| crystal | space group | case | method | remark | result | experiment |
|---|---|---|---|---|---|---|
| 1T-silicon ditelluride | P-3m1, trigonal | Al replacing Si, 11.1% Al | GGA-PBEsol | doubtful | density of states within about 0.4 eV of the Fermi level 0.416 states/eV per atom | - |
| MgTe | F-43m | As substituting for Te, 1 in 16 | GGA-PBEsol | - | substitution energy 2.10 eV | - |
| MgAc2O4 | I4/mmm | neutral Ac vacancy, 35-atom cell | r²SCAN | - | mean outward shift of the defect site's first shell of neighbours 0.236 Å; largest shift of a host atom 0.317 Å | - |
| VMo11 intermetallic | - | (001) thin film, about 13 Å thick ({110} on the underlying cubic axes) | SCAN+rVV10 | - | work function 4.70 eV | - |
| Sr2B2S5 | P1 | neutral B-on-S antisite (site 3 of 5), 36-atom cell, from the pure elements | r2SCAN+D3(BJ) | - | formation energy 5.75 eV | - |
| rubidium lead telluride (Rb2PbTe2) | Ibam, orthorhombic | In replacing Pb, 1 in 6 | r2SCAN+rVV10 | - | net spin moment of the cell 1 μB; largest spin moment on one atom 0.211 μB | - |
| Sc4Ge2N | I4/mmm | S substituting for N, 1 in 5 | GGA-PBEsol | - | density of states within about 0.4 eV of the Fermi level 0.634 states/eV per atom | - |
| Sr2RhGa intermetallic | R3m, rhombohedral | (11-20) slab, 6.4 Å film | MACE-MPA-0 (machine-learned potential) | - | surface energy 0.56 J/m2 | - |
| hexagonal bismuth phosphate | P3121, trigonal | Sb replacing P, 1 in 6 | HSE | - | computed widest gap near the Fermi level 4.427 eV; computed gap between filled and empty levels 4.427 eV | undoped BiPO4 (phase not stated): optical gap = 4.2 eV (Tauc-type extrapolation, hydrothermal powder, UV-Vis diffuse reflectance) |
| SnMg2GeN4 | Pc, monoclinic | - | GGA-PBEsol | - | hole mass (harmonic mean over directions) 0.501 m_e; energy of mixing from MgGeN2 and MgSnN2 in the Pna21 structure 5.275 meV/atom | - |
| Fe4CoPdNi2 intermetallic | I4mm, tetragonal | - | r²SCAN | without LO-TO splitting | highest zone-center phonon 289 cm-1 | - |
| Ta2Ni3 | P4/nmm | (100) surface, 6.3 Å film | r²SCAN | - | mean distance to the nearest neighbour 2.467 Å; distance between the film's outermost nuclei 4.579 Å; shortest distance between two atoms 2.441 Å | - |
| Nb4Ta2As3P3 | Cm, monoclinic | Ge replacing P (next to 5 Nb and 1 Ta), 1 in 9 | HSE | - | density of states within about 0.4 eV of the Fermi level 0.171 states/eV per atom | - |
| PdCu7 intermetallic | Fm-3m, cubic | Ag replacing Pd, 1 in 4 | r²SCAN | - | substitution energy 0.95 eV | - |
| CaY2Au2CuIn3 | Cm | - | GGA-PBEsol | - | density of states within about 0.4 eV of the Fermi level 0.470 states/eV per atom | - |
| Mg2Pd3Sn3 intermetallic | P63/mcm, hexagonal | (11-20) slab, 7.9 Å film | r²SCAN | doubtful | density of states within about 0.2 eV of the Fermi level 0.498 states/eV per atom | - |
| ordered AgTe0.5S0.5 | Cmc21, orthorhombic | (110) slab, 12.2 Å film | HSE | doubtful | electron affinity 3.98 eV | - |
| molybdenum(III) oxide | R-3c, rhombohedral | - | r²SCAN | - | density of states within about 0.2 eV of the Fermi level 0.141 states/eV per atom | - |
| tantalum tungsten selenide (TaWSe4) | Pmma, orthorhombic | neutral Se vacancy defect (next to 2 Ta and 1 W), 24-atom cell, from the pure elements | r²SCAN | doubtful: it includes the strain energy of another functional's geometry | formation energy 2.67 eV | - |
| Pd2SnSe3 | P-3m1 | (0001) surface, 5.0 Å film | HSE | - | work function 4.13 eV | - |
| barium molybdenum tungsten oxide (BaMoWO6) | P312, trigonal | - | r²SCAN | doubtful: the cell and its end members may not have kept one structure | energy of mixing from BaW2O6 and BaMo2O6 in the P-31m structure -68.49 meV/atom | - |
| HfTiInN | P-3m1 | Nb substituting for Ti, 1 in 8 | MACE-MPA-0 (machine-learned potential) | - | substitution energy 0.92 eV | - |
| In4Al3P6As | R3m | Ge substituting for In (site 1 of 4), 1 in 12 | r²SCAN | doubtful: the moment doesn't fit the electron count, so bands are partly filled on this k-mesh | net spin moment of the cell 0.875 μB; largest spin moment on one atom 0.126 μB | - |
| Ti5Ge2Sb | I4/mcm, tetragonal | - | r2SCAN+D3(BJ)-ATM | - | density of states within about 0.4 eV of the Fermi level 0.926 states/eV per atom | - |